crystal  space group  case  method  remark  result
As1 O6 Sr1 V1  P-31c, trigonal  -  r2SCAN + SOC  The holes are so heavy that they may hop rather than move in bands, which the calculation assumes  S_undoped(900 K) with DOS scattering -1098 μV K⁻¹
Ag3 As2 K3  R-3m, rhombohedral  Sr_Ag  DD-RSH-CAM  further charges may be stable  ε(+/0) − Ev 1.66 eV; Ec − ε(+/0) 0.39 eV
Ag1 Li1 O4 Pu1  Imma, orthorhombic  -  r2SCAN shifted to the HSE06 gap  -  α_dir(589 nm) 29 per μm
tetragonal TaAs(001)/tetragonal TmOI(001) stack  -  -  r2SCAN+rVV10  -  minimum interfacial distance 3.66 Å; interfacial dipole 0.12 eV
Ca1 La1 O4  Cm, monoclinic  -  r²SCAN  -  rms displacement of O along the a axis at 298 K 0.111 Å; b-axis RMS displacement of O at 298 K 0.132 Å; root mean square atomic displacement (O, ∥ c, 298 K) 0.108 Å
BaFeSi4O10  P21212  at 300 K  r2SCAN+U  -  % of heat-carrying phonon scattering from 4ph processes 10; wave-like tunneling share of κL in percent 39
C1 O5 Sr3  I4/mcm, tetragonal  S_O, site 16l at 0.12 0.62 0.33  r2SCAN with HSE06 band edges  -  ε(3+/2+) − Ev 0.62 eV
Au1 Mn1 Zn1  P-62m, hexagonal  -  r2SCAN + SOC  -  μ_orb of Mn (spins ∥ a) -0.012 μB
Rb2OsBr6  I4/mmm  -  r2SCAN+rVV10  -  principal EFG component Vzz at the Os site 34.9 ×10²¹ V/m²; η of the EFG at Os 0.00
diamond cubic silicon  -  Sr_Si, in the growth that favours it most  r2SCAN with HSE06 band edges  -  ΔEf(q = 0) with the Fermi energy at the VBM 4.58 eV; ΔEf(q = -1) with the Fermi energy at the VBM 5.28 eV; ΔEf(q = -2) with the Fermi energy at the VBM 6.35 eV
Rb1 Sb2 Se4  P-1, triclinic  -  HSE06 + SOC  -  S_undoped(900 K) with DOS scattering -20 μV K⁻¹
Al1 F6 Hg1 Tl1  Imma, orthorhombic  -  r²SCAN  -  η of the EFG at Tl 0.26; principal EFG component Vzz at the Hg site 20.9 ×10²¹ V/m²; η of the EFG at Hg 0.78; Hg quadrupolar coupling constant CQ (absolute value) 196 MHz; highest NQR transition frequency for Hg 108 MHz
stannite Cu2CdGeSe4  I-42m  Cu on Ge's site  HSE06  -  ε(0/−) − Ev 0.19 eV; Ec − ε(0/−) 0.66 eV; ε(−/2−) − Ev 0.70 eV; Ec − ε(−/2−) 0.15 eV
VFe2B4  Immm  -  r2SCAN + SOC  -  μ_orb of Fe (spins ∥ a) 0.033 μB; orbital moment of Fe with magnetisation in the [0 1 0.10] direction 0.037 μB
vanadium ditelluride  C2/m, monoclinic  -  r2SCAN + SOC  -  magnetocrystalline anisotropy constant 0.80 MJ/m³; magneto-crystalline anisotropy energy E_MCA 0.39 meV per magnetic atom
Ir1 Ni1  R-3m, rhombohedral  -  r²SCAN  -  principal EFG component Vzz at the Ir site 5.01 ×10²¹ V/m²; η of the EFG at Ir 0.00; Ir quadrupolar coupling constant CQ (absolute value) 98.8 MHz; highest NQR transition frequency for Ir 49.4 MHz
La4CoIr  Cmmm  -  r²SCAN  -  principal EFG component Vzz at the Ir site -19.0 ×10²¹ V/m²; η of the EFG at Ir 0.44
Ba2CaWN4  Fddd  at 300 K  r²SCAN  -  heat-capacity-weighted anharmonic phonon linewidth as a percentage of frequency 5.3
Ba2 Hf1 S2 Se2  I4/mmm, tetragonal  hole carriers  r2SCAN + SOC  The undoped crystal's own electrons and holes change the coefficient by 10 μV/K or more up to 10¹⁹ per cm³ at 900 K, and the second set's often at heavier doping and lower temperature too. Those values hang on the gap, and on giving electrons and holes the same relaxation time. r2SCAN usually makes a gap too narrow. HSE06 gives these bands a gap of 1.27 eV  (S²σ/τ)_max at T = 300 K subject to abs(S) ≥ 100 μV/K 16 ×10¹⁰ W/(m K² s)
As1 Au1 Pd6  C2/m, monoclinic  Mössbauer hyperfine parameters of 197Au  r²SCAN  -  Au quadrupole splitting -0.65 mm/s; principal EFG component Vzz at the Au site -6.13 ×10²¹ V/m²; η of the EFG at Au 0.04
Au1 Ca1 Zn1  Imm2, orthorhombic  Mössbauer hyperfine parameters of 197Au  r²SCAN  -  Au quadrupole splitting 1.64 mm/s; principal EFG component Vzz at the Au site 15.4 ×10²¹ V/m²; η of the EFG at Au 0.10
Ca5 P1 Sb2  Pnma, orthorhombic  -  r2SCAN+rVV10  -  dNN(Ca–P) 2.87 Å; dNN(Ca–Sb) 3.18 Å
Rb2Pt3S4  Fmmm  -  r2SCAN+rVV10  -  rms displacement of Rb along the a axis at 298 K 0.166 Å; b-axis RMS displacement of Rb at 298 K 0.167 Å; root mean square atomic displacement (Rb, ∥ c, 298 K) 0.146 Å; rms displacement of Pt along the a axis at 298 K 0.117 Å; b-axis RMS displacement of Pt at 298 K 0.105 Å; root mean square atomic displacement (Pt, ∥ c, 298 K) 0.127 Å
YAgAu2  Pmmn  -  r²SCAN  -  principal EFG component Vzz at the Au site 3.72 ×10²¹ V/m²; η of the EFG at Au 0.27